Al5Ga3Ba2 [P-4m2] / r²SCAN / E_f -0.4 eV atom⁻¹
Rh8MnY3 [R3m] / r²SCAN / electronic DOS at the Fermi energy 0.57 per eV per atom
C18H10FeN6Ni [Pnnm], 57Fe Mössbauer spectrum / r2SCAN+rVV10 / isomer shift (IS) at the Fe site relative to α-Fe 0.27 mm/s / quadrupole splitting ΔE_Q of Fe -0.43 mm/s / principal EFG component V_zz at the Fe site -2.32 ×10²¹ V/m² / η of the EFG at Fe 0.88
InPb2I5 [I4/mcm] / r2SCAN+rVV10 / calculated E_g^dir 2.08 eV / calculated E_gap with SO coupling 1.64 eV
CoCrCaP2 [I-4m2] / r²SCAN (remark: metallic, and in good metals electrons carry most of the heat) / ratio of bulk modulus to shear modulus 1.39 / longitudinal speed of sound 5.37 km/s / transverse speed of sound 3.26 km/s / v_m 3.60 km/s / Debye temperature T_D 426 K / κ_ph,min 1.0 W/(m K)
RuCo3La2Si4 [P-4m2] / r²SCAN (remark: metallic, and in good metals electrons carry most of the heat) / ratio of bulk modulus to shear modulus 1.51 / longitudinal speed of sound 5.73 km/s / transverse speed of sound 3.40 km/s / v_m 3.76 km/s / Debye temperature T_D 439 K / κ_ph,min 1.1 W/(m K)
Mo2La2Ge2C [C2/m] / r²SCAN / 46 component of the elastic stiffness tensor in Voigt notation 5.3 GPa
Pd5Cu2Au [I4/mmm] / r²SCAN / mean Bader charge on palladium atoms -0.09 e / mean Bader charge on copper atoms 0.35 e / mean Bader charge on gold atoms -0.25 e
InAg5Mg2 [Pbam] / r²SCAN / E_f -0.1 eV atom⁻¹
Cd3AsCl3 [Pnma] / r2SCAN+rVV10 / electron DOS effective mass 0.23 m₀ / conduction band effective density of states N_c at room temperature 2.8e+18 cm⁻³ / energy separation to the next conduction band 1.45 eV / hole mass 2.7 m₀ / hole DOS effective mass 3.7 m₀ / N_V (300 K) 1.8e+20 cm⁻³
LuAlO3 (LuAP) [Cmcm] / r²SCAN / E_f -3.5 eV atom⁻¹
InSn2Bi [R3m] / HSE06 / calculated E_gap with SO coupling 0.00 eV